Computed values

F$_5$GaNi (space group Immm), lattice fixed to that of ZnGaF$_5$
functional: PBEsol+U
m$_e$*: 1.20 mₑ

Mg$_2$Pb$_2$SeTe$_3$ (space group P$\bar{4}$m2)
functional: MS1
hole conductivity effective mass (directional harmonic mean): 0.634 mₑ

As$_3$Gd$_2$Ir$_4$Mn (space group P$\bar{4}$m2)
functional: MACE-MPA-0 (machine-learned potential)
enthalpy of formation: -0.68 eV atom⁻¹

CoSSe (space group Pmn2$_1$), non-spin-polarized
functional: optPBE-vdW
electronic DOS in a window of about ±0.4 eV centered on the Fermi energy: 0.752 states/eV per atom

SSeSn (space group Ima2), Ima2-ordered, unlike-pair fraction 57%
functional: rVV10
V/N: 31.2 Å3/atom

S$_4$TiZr (space group C2/m)
functional: r2SCAN+D3(BJ)
B$_0$: 41 GPa

Al$_6$NbTi (space group Cmme), at 8 gigapascals
functional: r2SCAN-L
reflectivity at 589 nm: 51.83 %
k at 589 nm: 2.705
refractive index n (λ = 193 nm): 1.302
k at 193 nm: 3.290

O$_8$Sr$_2$Zr$_3$ (space group C2/m), at 12 gigapascals
functional: DFT-PBEsol
theoretical lowest direct band-gap energy E$_{dir}$: 4.075 eV

NiMn2TiO6 (space group R3)
functional: DFT-HSE06
V/N: 10.1 Å3/atom

O$_6$Ta$_2$Zn (space group P4$_2$/mnm), biaxially strained by +1.5% in the (100) plane, cell otherwise fixed
functional: DFT-HSE06
absorption edge at α = 10 μm⁻¹: 4.809 eV
reflectivity at 589 nm: 14.40 %
refractive index n (λ = 589 nm): 2.223
k at 589 nm: 0.000
refractive index n (λ = 193 nm): 2.615
k at 193 nm: 1.437

CoIr$_2$Pt (space group P4mm), udud magnetic order
functional: DFT-PBEsol
theoretical VBM–CBM gap: 0.00 eV

AlAs$_2$Ga (space group R3m)
functional: DFT-r2SCAN
V/N: 22.8 Å3/atom